{"compound": "InPS2Te2", "space_group": "C2", "system": "-2% biaxial strain in the (001) plane", "method": "r²SCAN+D3(BJ)", "CBM effective mass [m_0]": 0.43}